DFT results

crystal	space group	system	theory	calculated direct gap Eg,dir [eV]	measured
Ba2TiSnO6	P4/mmm	at 5 GPa	DFT (LDA)	2.114	-
trigonal RbAgBr2	P-3m1	-	HSE03	3.383	-
trigonal Mg3As2	-	-	GW (G0W0@PBE)	1.641	Mg3As2 (cubic, Ia-3): band gap = 2.6 eV
Al6P5As	P-4m2	at 1 GPa	DFT-PBE	1.513	-